First-principles data

| crystal | functional | segregation free energy at grain boundaries (ΔF_seg) [eV] | segregation energy at the most favorable site [eV] | solute-induced volume change ΔV per solute atom [Å3] |
|---|---|---|---|---|
| technetium in nickel at 600 K | r²SCAN | -0.197 | -0.314 | 4.16 |